Computed values

Compound & Space group & System & Theory & Remark & Result \\
\hline
tetragonal Tl2SeI4 (101) & I4/mmm & 17.6 Å film & r2SCAN meta-GGA & - & IP 5.49 eV \\
monoclinic Pb5SnTe6 (010) & C2/m & 13.6 Å film & HSE06 hybrid DFT & - & CBM depth below vacuum 3.67 eV \\
HoPO4 & - & (110) film, about 10 Å thick, with S for the outermost O & r2SCAN meta-GGA & - & net spin moment 0.67 μB/atom \\
monoclinic HfZr2S2TeSe3 & Cm & - & TM & doubtful: it includes the strain energy of another functional's geometry & excess enthalpy over a mechanical mixture of Cm HfZr2S2Se4 and Cm HfZr2S2Te4 4.318 meV atom⁻¹ \\
tetragonal Ca2AlO4 & I4/mmm & Si_Al defect, 1 in 5 & GAM & - & electronic density of states near the Fermi level (within about 0.4 eV) 0.672 states/eV per atom \\
trigonal CuGe4 & P3121 & - & HSE06 hybrid DFT & - & theoretical band gap Eg 0.00 eV \\
WAl4 & Cm & Mo substituting for W (10-fold site), 1 in 6 & PET-OMat-S (machine-learned potential) & - & energy of substitution -0.54 eV \\
hexagonal AuCu2 & P63/mmc & - & WC & - & electronic density of states near the Fermi level (within about 0.4 eV) 0.323 states/eV per atom \\